Formula & Symmetry & System & Method & Remark & Result \\
\hline
Ag$_3$Al$_3$Cu & I4mm, No. 107 & substitutional Pb on the Ag site (next to 4 Ag, 5 Al and 4 Cu), substituted fraction x = 1/15 & DFT (r2SCAN) & - & DOS within ~0.4 eV of E$_F$ 0.318 states/eV per atom \\
Co$_3$NiSi$_8$ & P4/mmm, No. 123 & substitutional Fe on the Co site (site 1 of 2), substituted fraction x = 1/12 & HISS & - & DOS within ~0.4 eV of E$_F$ 0.212 states/eV per atom \\
RhRuZr$_4$ & P4/mmm, No. 123 & neutral antisite Zr on the Rh sublattice, 24-atom host supercell & DFT (r2SCAN) & - & DOS within ~0.4 eV of E$_F$ 0.928 states/eV per atom \\
Ni$_3$Sb$_2$Sn$_2$ & P1, No. 1 & - & DFT (r2SCAN) & - & DOS within ~0.4 eV of E$_F$ 0.406 states/eV per atom \\
CuNbRu$_2$ & P4/mmm, No. 123 & - & DFT (r2SCAN) & - & DOS within ~0.4 eV of E$_F$ 0.866 states/eV per atom \\
FeNb$_2$V$_3$ & P6$_3$/mmc, No. 194 & neutral vacancy on the vanadium sublattice, 36-atom host supercell & DFT (PBEsol) & - & DOS within ~0.4 eV of E$_F$ 1.102 states/eV per atom \\
In$_3$Mn$_2$ & P4/m, No. 83 & - & hybrid DFT (HSE06) & not the ground state & DOS within ~0.4 eV of E$_F$ 0.360 states/eV per atom; spin polarization ratio near the Fermi energy -12.45 %; highest spin moment of any atom 4.509 Bohr magnetons \\
HfN & P6$_3$/mmc, No. 194 & - & hybrid DFT (HSE06) & - & DOS within ~0.4 eV of E$_F$ 0.103 states/eV per atom \\